DFT results

[SevenNet-l3i5 (machine-learned potential)] Cu2HgGeSe2Te2 in Fmm2: lowest optical phonon at the zone centre (negative if imaginary) = 29.25 cm⁻¹
[DFT-r2SCAN] BaVNiAs2 in I-4m2, (100) surface, 7.9 Å film: density of states within about 0.2 eV of the Fermi level = 0.413 states/eV per atom, spin polarisation near the Fermi level = 62.39 %, largest spin moment on one atom = 1.917 μB
[rVV10] ordered In0.625Ga0.375Te0.5Se0.5 in Cm, neutral In-site vacancy (site 5 of 5), 48-atom simulation cell (remark: doubtful: this method may have relaxed the cell to another structure than the given one): net spin moment of the cell = 0.500 μB, largest spin moment on one atom = 0.154 μB
[DFT-r2SCAN] ordered PbS0.25Se0.5Te0.25 in R3m, Sb-on-Pb substitution (next to 3 Se and 3 Te), substitution level 1/16: substitution energy = 1.68 eV
[MS0] BaSb2O4 in C2/m (remark: doubtful: it includes the strain energy of another functional's geometry): energy of formation = -1.98 eV per atom
[DFT (LDA)] Ti3Se2 in I4/mmm, P-on-Se substitution, substitution level 1/10: density of states within about 0.4 eV of the Fermi level = 0.725 states/eV per atom
[BEEF-vdW] Cs2TaF2Br4(110) surface in C2/m, 6.1 Å thick layer: calculated band gap = 0.00 eV
[DFT-HSE06] Li4La3SbO8 in I4mm: volume = 14.1 Å³ per atom
[DFT-r2SCAN] MnCo2(010) surface in Cmcm, 12.7 Å thick layer (remark: doubtful): net moment = 2.24 μB per atom
[DFT-PBEsol] SrIn6Ga2 in P4/mmm, neutral C in an interstitial position, 36-atom simulation cell: density of states within about 0.4 eV of the Fermi level = 0.416 states/eV per atom
[SevenNet-l3i5 (machine-learned potential)] CdBeZnHgTe4 in I-4: shear modulus (Hill average) = 16.34 GPa, Young's modulus (Hill average) = 43.34 GPa, elastic constant C11 = 55.71 GPa, elastic constant C12 = 34.80 GPa, elastic constant C13 = 35.16 GPa, elastic constant C33 = 53.47 GPa
[DFT-HSE06] Ru2Ni3Si5 in Cmmm: calculated band gap = 0.00 eV